The band of the Si-O stretch of OH bonded to Si (mixed with the motion of the slab's own bonds; the higher in wavenumber of 2 such; 2 modes per cell) at the reacting site after the step O-H* + Mo(NtBu)2(NMe2)2 → O-Mo(NtBu)2(NMe2)* + HNMe2 on α-cristobalite SiO2(101) with 4.9 single silanols per nm² (1.6 nm² cell) was studied in r2SCAN+rVV10 (remark: the product may have lower forms), where its mean internuclear distance r of the bonds taking part in the stretch equals 1.619 angstrom, its bond-parallel Cartesian force constant k_∥ between the two bonded atoms equals 27.2 eV/Å² and its assigned motion's contribution to the vibrational band equals 75 %.